Calculated properties

| crystal | space group | theory | density [g/cm³] | mean distance to the nearest neighbour [Å] | lattice constant a [Å] | lattice constant b [Å] | lattice constant c [Å] | mean distance from the Te site to its first shell of neighbours [Å] | experiment |
|---|---|---|---|---|---|---|---|---|---|
| Al2Te3 | Imm2, #44 | r2SCAN | 4.433 | 2.597 | 4.194 | 12.68 | 6.151 | 2.641 | Al2Te3 (defect wurtzite): density 4.5 g/cm³ |